First-principles data

* S guest atoms at the symmetric (20$\bar{2}$1)[1$\bar{2}$10] tilt boundary of hcp Ru, substitutional at Ru site, 4.18 solute atoms/nm²: DFT (r2SCAN) nearest-neighbour S–Ru spacing (minimum) 2.37 Å, nearest-neighbor S-S distance (shortest) 2.70 Å, Bader charge of the S solute -0.54 e, solute-induced expansion normal to the boundary (relative to the clean boundary) -0.09 Å